First-principles data

## α-SnO (space group P4/nmm), defect pair of a K atom occupying a Sn lattice site and an O-site vacancy, net charge +1 e
r²SCAN results
remark: such values missed their lab check, which had only other elements
initial-state Sn 3d BE shift vs. pristine bulk (one atom, 3.0 Å from defect center): 0.26 eV
Sn 3d binding-energy shift from the defect-free crystal in the initial-state approximation (average of 2 atoms 3.1 Å from the defect center): 0.23 eV
Sn 3d binding-energy shift from the defect-free crystal in the initial-state approximation (average of 2 atoms 3.8 Å from the defect center): 0.14 eV
Sn 3d binding-energy shift from the defect-free crystal in the initial-state approximation (average of 2 atoms 3.9 Å from the defect center): 0.01 eV
Sn 3d binding-energy shift from the defect-free crystal in the initial-state approximation (average of 2 atoms 4.7 Å from the defect center): 0.17 eV
Sn 3d binding-energy shift from the defect-free crystal in the initial-state approximation (average of 2 atoms 5.4 Å from the defect center): 0.28 eV